First-principles data

| Formula | System | Theory | Remark | Result |
|---|---|---|---|---|
| isolated system of one neutral zinc atom and one neutral bromine atom | lowest electronic state found, head-on collision, by centre-of-mass energy | scalar-relativistic LDA | not checked against measurements | minimum internuclear distance at a collision energy of 1000 eV 0.587 Å; minimum internuclear distance at a collision energy of 3000 eV 0.4087 Å |
| isolated system of one neutral palladium atom and one neutral thallium atom | lowest electronic state found, head-on collision, by centre-of-mass energy | scalar-relativistic ωB97M-V | not checked against measurements | minimum internuclear distance at a collision energy of 1000 eV 0.754 Å; minimum internuclear distance at a collision energy of 3000 eV 0.554 Å |
| isolated system of one neutral helium atom and one neutral lithium atom | lowest electronic state found, head-on collision, by centre-of-mass energy | scalar-relativistic CCSD(T) | not checked against measurements | minimum internuclear distance at a collision energy of 1 eV 1.292 Å; minimum internuclear distance at a collision energy of 3 eV 1.026 Å; minimum internuclear distance at a collision energy of 10 eV 0.770 Å; minimum internuclear distance at a collision energy of 30 eV 0.542 Å; minimum internuclear distance at a collision energy of 100 eV 0.3038 Å; minimum internuclear distance at a collision energy of 300 eV 0.151 Å |
| an isolated pair of neutral Mg and Sc atoms | lowest electronic state found, head-on collision, by centre-of-mass energy | scalar-relativistic MP2 | not checked against measurements | minimum internuclear distance at a collision energy of 3 eV 2.039 Å; minimum internuclear distance at a collision energy of 10 eV 1.558 Å; minimum internuclear distance at a collision energy of 30 eV 1.230 Å; minimum internuclear distance at a collision energy of 300 eV 0.628 Å; minimum internuclear distance at a collision energy of 1000 eV 0.4187 Å; minimum internuclear distance at a collision energy of 3000 eV 0.2596 Å |
| isolated system of one neutral rubidium atom and one neutral rhenium atom | lowest electronic state found, head-on collision, by centre-of-mass energy | scalar-relativistic Hartree-Fock | not checked against measurements | minimum internuclear distance at a collision energy of 300 eV 0.946 Å; minimum internuclear distance at a collision energy of 1000 eV 0.695 Å; minimum internuclear distance at a collision energy of 3000 eV 0.512 Å |
| isolated system of one neutral cesium atom and one neutral iridium atom | lowest electronic state found, head-on collision, by centre-of-mass energy | scalar-relativistic r²SCAN | not checked against measurements; lacks spin-orbit coupling, which matters here | minimum internuclear distance at a collision energy of 1 eV 1.976 Å; minimum internuclear distance at a collision energy of 3 eV 1.884 Å; minimum internuclear distance at a collision energy of 10 eV 1.717 Å; minimum internuclear distance at a collision energy of 30 eV 1.517 Å; minimum internuclear distance at a collision energy of 100 eV 1.263 Å |
| isolated system of one neutral vanadium atom and one neutral strontium atom | lowest electronic state found, head-on collision, by centre-of-mass energy | scalar-relativistic MP2 | not checked against measurements; far from CCSD(T), as second order isn't enough | minimum internuclear distance at a collision energy of 10 eV 1.584 Å |
| isolated system of one neutral zinc atom and one neutral gold atom | lowest electronic state found, head-on collision, by centre-of-mass energy | scalar-relativistic PBE0 | not checked against measurements | minimum internuclear distance at a collision energy of 1000 eV 0.667 Å; minimum internuclear distance at a collision energy of 3000 eV 0.4924 Å |
| an isolated pair of neutral La and Lu atoms | lowest electronic state found, head-on collision, by centre-of-mass energy | scalar-relativistic LDA | not checked against measurements | minimum internuclear distance at a collision energy of 1000 eV 0.743 Å; minimum internuclear distance at a collision energy of 3000 eV 0.551 Å |
| isolated system of one neutral copper atom and one neutral lead atom | lowest electronic state found, head-on collision, by centre-of-mass energy | scalar-relativistic LDA | not checked against measurements | minimum internuclear distance at a collision energy of 1000 eV 0.671 Å; minimum internuclear distance at a collision energy of 3000 eV 0.4946 Å |
| isolated system of one neutral beryllium atom and one neutral zirconium atom | lowest electronic state found, head-on collision, by centre-of-mass energy | scalar-relativistic r²SCAN | not checked against measurements; r2SCAN's free Zr atom has a configuration that isn't the lowest in CCSD(T) | minimum internuclear distance at a collision energy of 1 eV 1.784 Å; minimum internuclear distance at a collision energy of 3 eV 1.583 Å; minimum internuclear distance at a collision energy of 10 eV 1.274 Å; minimum internuclear distance at a collision energy of 30 eV 1.029 Å; minimum internuclear distance at a collision energy of 100 eV 0.770 Å |
| isolated system of one neutral germanium atom and one neutral palladium atom | lowest electronic state found, head-on collision, by centre-of-mass energy | scalar-relativistic ωB97M-V | not checked against measurements | minimum internuclear distance at a collision energy of 1000 eV 0.627 Å; minimum internuclear distance at a collision energy of 3000 eV 0.4541 Å |
| an isolated pair of neutral H and Ge atoms | lowest electronic state found, head-on collision, by centre-of-mass energy | scalar-relativistic Hartree-Fock | not checked against measurements | minimum internuclear distance at a collision energy of 1 eV 1.136 Å; minimum internuclear distance at a collision energy of 3 eV 1.050 Å; minimum internuclear distance at a collision energy of 10 eV 0.885 Å; minimum internuclear distance at a collision energy of 30 eV 0.678 Å; minimum internuclear distance at a collision energy of 100 eV 0.4443 Å; minimum internuclear distance at a collision energy of 300 eV 0.2885 Å |
| an isolated pair of neutral Hf and Re atoms | lowest electronic state found, head-on collision, by centre-of-mass energy | scalar-relativistic Hartree-Fock | not checked against measurements; lacks spin-orbit coupling, which matters here | minimum internuclear distance at a collision energy of 3 eV 1.986 Å; minimum internuclear distance at a collision energy of 10 eV 1.686 Å; minimum internuclear distance at a collision energy of 30 eV 1.443 Å; minimum internuclear distance at a collision energy of 100 eV 1.195 Å |
| isolated system of one neutral tin atom and one neutral iodine atom | lowest electronic state found, head-on collision, by centre-of-mass energy | scalar-relativistic PBE0 | not checked against measurements | minimum internuclear distance at a collision energy of 1 eV 2.089 Å; minimum internuclear distance at a collision energy of 3 eV 2.002 Å; minimum internuclear distance at a collision energy of 10 eV 1.818 Å; minimum internuclear distance at a collision energy of 30 eV 1.572 Å; minimum internuclear distance at a collision energy of 100 eV 1.265 Å; minimum internuclear distance at a collision energy of 300 eV 1.006 Å |
| isolated system of one neutral chromium atom and one neutral cobalt atom | lowest electronic state found, head-on collision, by centre-of-mass energy | scalar-relativistic r²SCAN | not checked against measurements | minimum internuclear distance at a collision energy of 300 eV 0.699 Å; minimum internuclear distance at a collision energy of 1000 eV 0.512 Å; minimum internuclear distance at a collision energy of 3000 eV 0.3546 Å |
| isolated system of one neutral titanium atom and one neutral manganese atom | lowest electronic state found, head-on collision, by centre-of-mass energy | scalar-relativistic LDA | not checked against measurements | minimum internuclear distance at a collision energy of 1 eV 1.313 Å; minimum internuclear distance at a collision energy of 3 eV 1.277 Å; minimum internuclear distance at a collision energy of 10 eV 1.193 Å; minimum internuclear distance at a collision energy of 30 eV 1.061 Å; minimum internuclear distance at a collision energy of 100 eV 0.867 Å; minimum internuclear distance at a collision energy of 300 eV 0.685 Å |
| isolated system of one neutral yttrium atom and one neutral palladium atom | lowest electronic state found, head-on collision, by centre-of-mass energy | scalar-relativistic ωB97M-V | not checked against measurements | minimum internuclear distance at a collision energy of 1 eV 1.826 Å; minimum internuclear distance at a collision energy of 3 eV 1.740 Å; minimum internuclear distance at a collision energy of 10 eV 1.580 Å; minimum internuclear distance at a collision energy of 30 eV 1.381 Å; minimum internuclear distance at a collision energy of 100 eV 1.133 Å; minimum internuclear distance at a collision energy of 300 eV 0.911 Å |
| isolated system of one neutral yttrium atom and one neutral platinum atom | lowest electronic state found, head-on collision, by centre-of-mass energy | scalar-relativistic PBE0 | not checked against measurements | minimum internuclear distance at a collision energy of 300 eV 0.953 Å; minimum internuclear distance at a collision energy of 1000 eV 0.716 Å; minimum internuclear distance at a collision energy of 3000 eV 0.524 Å |
| an isolated pair of neutral Mg and Pd atoms | lowest electronic state found, head-on collision, by centre-of-mass energy | scalar-relativistic PBE0 | not checked against measurements | minimum internuclear distance at a collision energy of 1 eV 1.787 Å; minimum internuclear distance at a collision energy of 3 eV 1.669 Å; minimum internuclear distance at a collision energy of 10 eV 1.466 Å; minimum internuclear distance at a collision energy of 30 eV 1.243 Å; minimum internuclear distance at a collision energy of 100 eV 0.985 Å; minimum internuclear distance at a collision energy of 300 eV 0.740 Å |
| isolated system of one neutral helium atom and one neutral germanium atom | lowest electronic state found, head-on collision, by centre-of-mass energy | scalar-relativistic Hartree-Fock | not checked against measurements | minimum internuclear distance at a collision energy of 1000 eV 0.2292 Å; minimum internuclear distance at a collision energy of 3000 eV 0.1299 Å |
| isolated system of one neutral argon atom and one neutral zinc atom | lowest electronic state found, head-on collision, by centre-of-mass energy | scalar-relativistic PBE0 | not checked against measurements | minimum internuclear distance at a collision energy of 1 eV 2.316 Å; minimum internuclear distance at a collision energy of 3 eV 1.917 Å; minimum internuclear distance at a collision energy of 10 eV 1.543 Å; minimum internuclear distance at a collision energy of 30 eV 1.251 Å; minimum internuclear distance at a collision energy of 100 eV 0.948 Å; minimum internuclear distance at a collision energy of 300 eV 0.711 Å |
| an isolated pair of neutral O and Se atoms | lowest electronic state found, head-on collision, by centre-of-mass energy | scalar-relativistic PBE0 | not checked against measurements | minimum internuclear distance at a collision energy of 1 eV 1.286 Å; minimum internuclear distance at a collision energy of 3 eV 1.247 Å; minimum internuclear distance at a collision energy of 10 eV 1.155 Å; minimum internuclear distance at a collision energy of 30 eV 1.019 Å; minimum internuclear distance at a collision energy of 100 eV 0.824 Å; minimum internuclear distance at a collision energy of 300 eV 0.613 Å |
| isolated system of one neutral vanadium atom and one neutral thallium atom | lowest electronic state found, head-on collision, by centre-of-mass energy | scalar-relativistic MP2 | not checked against measurements; lacks spin-orbit coupling, which matters here | minimum internuclear distance at a collision energy of 1 eV 2.139 Å; minimum internuclear distance at a collision energy of 3 eV 1.968 Å; minimum internuclear distance at a collision energy of 10 eV 1.717 Å; minimum internuclear distance at a collision energy of 30 eV 1.447 Å; minimum internuclear distance at a collision energy of 100 eV 1.143 Å |
| isolated system of one neutral carbon atom and one neutral gallium atom | lowest electronic state found, head-on collision, by centre-of-mass energy | scalar-relativistic Hartree-Fock | not checked against measurements | minimum internuclear distance at a collision energy of 1000 eV 0.3601 Å; minimum internuclear distance at a collision energy of 3000 eV 0.2198 Å |
| isolated system of one neutral zirconium atom and one neutral ruthenium atom | lowest electronic state found, head-on collision, by centre-of-mass energy | scalar-relativistic LDA | not checked against measurements | minimum internuclear distance at a collision energy of 1 eV 1.530 Å; minimum internuclear distance at a collision energy of 3 eV 1.502 Å; minimum internuclear distance at a collision energy of 10 eV 1.427 Å; minimum internuclear distance at a collision energy of 30 eV 1.299 Å; minimum internuclear distance at a collision energy of 100 eV 1.101 Å; minimum internuclear distance at a collision energy of 300 eV 0.899 Å |
| F + F system (two neutral atoms in free space) | lowest electronic state found, head-on collision, by centre-of-mass energy | scalar-relativistic r²SCAN | not checked against measurements | minimum internuclear distance at a collision energy of 1 eV 1.119 Å; minimum internuclear distance at a collision energy of 3 eV 1.057 Å; minimum internuclear distance at a collision energy of 10 eV 0.939 Å; minimum internuclear distance at a collision energy of 30 eV 0.793 Å; minimum internuclear distance at a collision energy of 100 eV 0.614 Å; minimum internuclear distance at a collision energy of 300 eV 0.4476 Å |
| isolated system of one neutral argon atom and one neutral bismuth atom | lowest electronic state found, head-on collision, by centre-of-mass energy | scalar-relativistic Hartree-Fock | not checked against measurements | minimum internuclear distance at a collision energy of 300 eV 0.896 Å; minimum internuclear distance at a collision energy of 1000 eV 0.639 Å; minimum internuclear distance at a collision energy of 3000 eV 0.4452 Å |
| an isolated pair of neutral Al and Si atoms | lowest electronic state found, head-on collision, by centre-of-mass energy | scalar-relativistic Hartree-Fock | not checked against measurements | minimum internuclear distance at a collision energy of 1 eV 1.861 Å; minimum internuclear distance at a collision energy of 3 eV 1.733 Å; minimum internuclear distance at a collision energy of 10 eV 1.480 Å; minimum internuclear distance at a collision energy of 30 eV 1.161 Å; minimum internuclear distance at a collision energy of 100 eV 0.827 Å; minimum internuclear distance at a collision energy of 300 eV 0.601 Å |
| isolated system of one neutral carbon atom and one neutral indium atom | lowest electronic state found, head-on collision, by centre-of-mass energy | scalar-relativistic ωB97M-V | not checked against measurements | minimum internuclear distance at a collision energy of 1000 eV 0.4216 Å; minimum internuclear distance at a collision energy of 3000 eV 0.2694 Å |
| isolated system of one neutral germanium atom and one neutral krypton atom | lowest electronic state found, head-on collision, by centre-of-mass energy | scalar-relativistic ωB97M-V | not checked against measurements | minimum internuclear distance at a collision energy of 1000 eV 0.609 Å; minimum internuclear distance at a collision energy of 3000 eV 0.4231 Å |
| isolated system of one neutral silver atom and one neutral iodine atom | lowest electronic state found, head-on collision, by centre-of-mass energy | scalar-relativistic r²SCAN | not checked against measurements | minimum internuclear distance at a collision energy of 1000 eV 0.726 Å; minimum internuclear distance at a collision energy of 3000 eV 0.524 Å |